With N12, we obtain for LaCuSb in P63/mmc an E_f of -0.82 eV/atom.